{"compound": "Si3Ge:Pb (P-4m2, 4.17% of Si sites, [Pb] = 1.5×10²¹ cm⁻³)", "system": "ordered alloy, periodic array of neutral dopants, site beside 2 Si and 2 Ge, at the undoped r2SCAN lattice, site symmetry mm2, no spin-orbit coupling", "method": "HSE06 on r2SCAN geometries", "remark": "not checked against measurements; another form is close in energy, and other methods may prefer it", "number of free carriers each dopant contributes to the host bands": 0.00, "computed occupied–unoccupied gap of the doped cell on the sampled k-grid [eV]": 0.778}
{"compound": "Zr-substituted anatase TiO2 (I41/amd) ([Zr] = 9.1×10²⁰ cm⁻³, 3.12% of Ti sites)", "system": "periodic array of neutral dopants, at the undoped r2SCAN lattice, no spin-orbit coupling", "method": "r2SCAN meta-GGA", "remark": "not checked against measurements", "number of free carriers each dopant contributes to the host bands": 0.00}
{"compound": "diamond (Fd-3m) with Sn on 0.781% of the C sites (1.4×10²¹ cm⁻³)", "system": "periodic array of neutral dopants, at the undoped r2SCAN lattice, no spin-orbit coupling", "method": "HSE06 on r2SCAN geometries", "remark": "not checked against measurements", "number of free carriers each dopant contributes to the host bands": 0.00, "computed forbidden energy gap of the dopant-free host [eV]": 5.295, "computed occupied–unoccupied gap of the doped cell on the sampled k-grid [eV]": 4.842}
{"compound": "AlP (F-43m) at a substitutional C doping level of 3.8×10²⁰ cm⁻³ (Al-site dopant fraction x = 1.56%)", "system": "periodic array of neutral dopants, at the undoped r2SCAN lattice, no spin-orbit coupling", "method": "r2SCAN meta-GGA", "remark": "not checked against measurements; one dopant per cell can't show mixed charge states", "number of free carriers each dopant contributes to the host bands": 0.00}
{"compound": "4H-SiC (P63mc) doped with 3.8×10²⁰ cm⁻³ In (0.781% of the C sublattice)", "system": "periodic array of neutral dopants, site beside 4 Si (hexagonal), at the undoped r2SCAN lattice, site symmetry 3m, no spin-orbit coupling", "method": "r2SCAN meta-GGA", "remark": "not checked against measurements; another form is close in energy, and other methods may prefer it; one dopant per cell can't show mixed charge states", "number of free carriers each dopant contributes to the host bands": 0.00}
{"compound": "P-4m2 phase of Si3Ge with lead substituted for 1.04% of its silicon atoms (3.8×10²⁰ dopants per cm³)", "system": "ordered alloy, periodic array of neutral dopants, site beside 2 Si and 2 Ge, at the undoped r2SCAN lattice, site symmetry mm2, no spin-orbit coupling", "method": "LAK on r2SCAN geometries", "remark": "not checked against measurements; another form is close in energy, and other methods may prefer it", "number of free carriers each dopant contributes to the host bands": 0.00}
{"compound": "GaN:Y (P63mc, [Y] = 2.7×10²¹ cm⁻³, 6.25% of Ga sites)", "system": "periodic array of neutral dopants, at the undoped r2SCAN lattice, no spin-orbit coupling", "method": "HSE06 on r2SCAN geometries", "remark": "not checked against measurements", "number of free carriers each dopant contributes to the host bands": 0.00, "computed forbidden energy gap of the dopant-free host [eV]": 3.199, "computed occupied–unoccupied gap of the doped cell on the sampled k-grid [eV]": 3.339}
{"compound": "GaP (F-43m) with C on 3.12% of the Ga sites (7.7×10²⁰ cm⁻³)", "system": "periodic array of neutral dopants, at the undoped r2SCAN lattice, no spin-orbit coupling", "method": "TASK on r2SCAN geometries", "remark": "not checked against measurements; one dopant per cell can't show mixed charge states", "number of free carriers each dopant contributes to the host bands": 0.00}